Computed values

[r²SCAN] Fe1 H6 Y2 (#225): mass density = 4.79 g/cm³, energy of cohesion = 3.54 eV/atom, DOS(E_F) = 0.052 per eV per atom
[r2SCAN+rVV10] C1 N2 Pb3 S2 (#36): mass density = 7.07 g/cm³, energy above the convex hull of competing phases = 61 meV per atom, energy of cohesion = 4.38 eV/atom
[r2SCAN+rVV10] RbAgO (I4/mmm): mass density = 4.89 g/cm³, energy above the convex hull of competing phases = -36 meV per atom, energy of cohesion = 3.14 eV/atom
[r2SCAN+rVV10] KMgH3 (Pm-3m): mass density = 1.75 g/cm³, energy above the convex hull of competing phases = -19 meV per atom, energy of cohesion = 2.33 eV/atom
[r²SCAN] Be1 Rh1 (#198): mass density = 8.41 g/cm³, DOS(E_F) = 0.536 per eV per atom; vs experiment: Be1 Rh1 (Pm-3m): density 9.036 g/cm³ (X-ray density)
[r²SCAN] Co2 Mg1 P2 (#139): mass density = 5.34 g/cm³, energy above the convex hull of competing phases = 24 meV per atom, energy of cohesion = 4.17 eV/atom, DOS(E_F) = 0.33 per eV per atom
[r²SCAN] Al1 Nb1 Ta6 (#24): mass density = 14.06 g/cm³, energy of cohesion = 7.35 eV/atom, DOS(E_F) = 0.958 per eV per atom
[r²SCAN] Au1 Sn2 (#140): mass density = 10.07 g/cm³, energy of cohesion = 3.27 eV/atom, DOS(E_F) = 0.35 per eV per atom; vs experiment: Au1 Sn2 (Pbca): density 10.168 g/cm³ (296.9 K, specific gravity of alloy at this composition)
[r²SCAN] NaCuP (P63/mmc): mass density = 3.50 g/cm³, energy of cohesion = 3.11 eV/atom, DOS(E_F) = 0.544 per eV per atom
[r²SCAN] wurtz-stannite Cu2MgSiSe4: mass density = 4.68 g/cm³, energy above the convex hull of competing phases = 11 meV per atom, energy of cohesion = 3.68 eV/atom; vs experiment: density 4.676 g/cm³ (orthorhombic, single crystal, calculated from X-ray cell)
[LDA] Mg1 Rh1 Sb1 (#216): mass density = 7.20 g/cm³, DOS(E_F) = 0.56 per eV per atom
[vdW-DF3-opt2] MoSeS (P3m1): mass density = 6.05 g/cm³, energy above the convex hull of competing phases = 39 meV per atom, DOS(E_F) = 0.05 per eV per atom